First-principles data

Within scalar-relativistic PBE0, an isolated pair of neutral Ga and Au atoms (lowest electronic state found, head-on collision, by centre-of-mass energy) (remark: not checked against measurements) is found to have a r_min(E = 1 eV) of 1.826 Å, a r_min(E = 3 eV) of 1.750 Å, a r_min(E = 10 eV) of 1.597 Å, a r_min(E = 30 eV) of 1.397 Å, a r_min(E = 100 eV) of 1.147 Å and a r_min(E = 300 eV) of 0.908 Å. Within scalar-relativistic ωB97M-V, an isolated pair of neutral Al and Ar atoms (lowest electronic state found, head-on collision, by centre-of-mass energy) (remark: not checked against measurements) is found to have a r_min(E = 1 eV) of 2.234 Å, a r_min(E = 3 eV) of 1.877 Å, a r_min(E = 10 eV) of 1.529 Å, a r_min(E = 30 eV) of 1.244 Å, a r_min(E = 100 eV) of 0.920 Å and a r_min(E = 300 eV) of 0.636 Å. Within scalar-relativistic r2SCAN, a pair of neutral Li and I atoms in vacuum (lowest-lying state found, central collision (b = 0), energy in the centre-of-mass frame) (remark: not checked against measurements) is found to have a r_min(E = 1000 eV) of 0.3396 Å and a r_min(E = 3000 eV) of 0.2061 Å. a pair of neutral C and Cs atoms in vacuum (lowest-lying state found, central collision (b = 0), energy in the centre-of-mass frame) was studied in scalar-relativistic r2SCAN (remark: not checked against measurements), where its r_min(E = 1000 eV) equals 0.4405 Å and its r_min(E = 3000 eV) equals 0.2785 Å. Within scalar-relativistic MP2, an isolated pair of neutral Tc and Lu atoms (lowest electronic state found, head-on collision, by centre-of-mass energy) (remark: not checked against measurements; far from CCSD(T), as second order isn't enough) is found to have a r_min(E = 10 eV) of 1.499 Å and a r_min(E = 30 eV) of 1.344 Å. a pair of neutral Ni and Au atoms in vacuum (lowest-lying state found, central collision (b = 0), energy in the centre-of-mass frame) was studied in scalar-relativistic MP2 (remark: not checked against measurements), where its r_min(E = 1 eV) equals 1.814 Å, its r_min(E = 3 eV) equals 1.733 Å, its r_min(E = 10 eV) equals 1.572 Å, its r_min(E = 30 eV) equals 1.362 Å and its r_min(E = 100 eV) equals 1.108 Å. Within scalar-relativistic Hartree-Fock, a pair of neutral Cr and Sr atoms in vacuum (lowest-lying state found, central collision (b = 0), energy in the centre-of-mass frame) (remark: not checked against measurements) is found to have a r_min(E = 1 eV) of 2.691 Å, a r_min(E = 3 eV) of 2.199 Å, a r_min(E = 10 eV) of 1.726 Å, a r_min(E = 30 eV) of 1.378 Å, a r_min(E = 100 eV) of 1.057 Å and a r_min(E = 300 eV) of 0.812 Å. a pair of neutral Pt and Pb atoms in vacuum (lowest-lying state found, central collision (b = 0), energy in the centre-of-mass frame) was studied in scalar-relativistic CCSD(T) (remark: not checked against measurements), where its r_min(E = 300 eV) equals 1.059 Å. Within scalar-relativistic LDA, a pair of neutral Kr and Xe atoms in vacuum (lowest-lying state found, central collision (b = 0), energy in the centre-of-mass frame) (remark: the same calculation in r2SCAN missed its lab check on noble gases' repulsion below 80 eV) is found to have a r_min(E = 1 eV) of 2.742 Å, a r_min(E = 3 eV) of 2.423 Å, a r_min(E = 10 eV) of 2.032 Å, a r_min(E = 30 eV) of 1.648 Å, a r_min(E = 100 eV) of 1.265 Å and a r_min(E = 300 eV) of 0.958 Å. Within scalar-relativistic ωB97M-V, a pair of neutral Ru and Re atoms in vacuum (lowest-lying state found, central collision (b = 0), energy in the centre-of-mass frame) (remark: not checked against measurements) is found to have a r_min(E = 300 eV) of 0.947 Å, a r_min(E = 1000 eV) of 0.721 Å and a r_min(E = 3000 eV) of 0.531 Å. Within scalar-relativistic r2SCAN, an isolated pair of neutral Sn and Lu atoms (lowest electronic state found, head-on collision, by centre-of-mass energy) (remark: not checked against measurements) is found to have a r_min(E = 1 eV) of 2.136 Å, a r_min(E = 3 eV) of 2.015 Å, a r_min(E = 10 eV) of 1.784 Å, a r_min(E = 30 eV) of 1.528 Å, a r_min(E = 100 eV) of 1.234 Å and a r_min(E = 300 eV) of 0.973 Å. a pair of neutral F and Xe atoms in vacuum (lowest-lying state found, central collision (b = 0), energy in the centre-of-mass frame) was studied in scalar-relativistic MP2 (remark: not checked against measurements), where its r_min(E = 1 eV) equals 1.810 Å, its r_min(E = 3 eV) equals 1.644 Å, its r_min(E = 10 eV) equals 1.418 Å, its r_min(E = 30 eV) equals 1.196 Å, its r_min(E = 100 eV) equals 0.955 Å and its r_min(E = 300 eV) equals 0.725 Å. a pair of neutral Al and Kr atoms in vacuum (lowest-lying state found, central collision (b = 0), energy in the centre-of-mass frame) was studied in scalar-relativistic LDA (remark: not checked against measurements), where its r_min(E = 1 eV) equals 2.223 Å, its r_min(E = 3 eV) equals 1.938 Å, its r_min(E = 10 eV) equals 1.613 Å, its r_min(E = 30 eV) equals 1.320 Å, its r_min(E = 100 eV) equals 0.988 Å and its r_min(E = 300 eV) equals 0.719 Å. Within scalar-relativistic PBE0, an isolated pair of neutral Mn and Xe atoms (lowest electronic state found, head-on collision, by centre-of-mass energy) (remark: not checked against measurements) is found to have a r_min(E = 1000 eV) of 0.620 Å and a r_min(E = 3000 eV) of 0.4438 Å. an isolated pair of neutral C and Zn atoms (lowest electronic state found, head-on collision, by centre-of-mass energy) was studied in scalar-relativistic r2SCAN (remark: not checked against measurements), where its r_min(E = 1000 eV) equals 0.3532 Å and its r_min(E = 3000 eV) equals 0.217 Å. Within scalar-relativistic Hartree-Fock, a pair of neutral Te and Ba atoms in vacuum (lowest-lying state found, central collision (b = 0), energy in the centre-of-mass frame) (remark: not checked against measurements) is found to have a r_min(E = 1000 eV) of 0.754 Å and a r_min(E = 3000 eV) of 0.539 Å.